First-principles data

According to DFT-r2SCAN, sodalite-type Sr4Al6O12Te has a volume of 18.0 Å3/atom.